Simulation summary

Q: What does r2SCAN+rVV10 give for Ca6P2Pt (P-62m)?
A: The position of the reflectivity dip is 460 nm and the reflectance at the local minimum of the reflection spectrum is 27 %.

Task: estimate the r2SCAN result for MgGaAl4 (Cmmm).
Answer: ε′(633 nm) -47 and ε2 at 633 nm 37